Computed values

clean Si(001)-2x1 with its in-plane lattice constant changed by +3.0%, reaction Ge2H6(g) → GeH3* + GeH3* (dissociative adsorption; the two halves go to facing atoms of two dimer rows) at whichever two nearby dimer atoms give the lowest path (bare Si and bare Si), surface supercell of 2.51 nm² by HSE06-D3(BJ)//r2SCAN+rVV10 (remark: r2SCAN+rVV10 missed its lab check on barriers; the path was followed in a higher electronic state) => activation barrier from the adsorbed state 0.57 eV, apparent barrier referenced to separated reactants -0.32 eV, reverse barrier 2.27 eV, overall energy barrier (largest rise from any state to a later one) 0.57 eV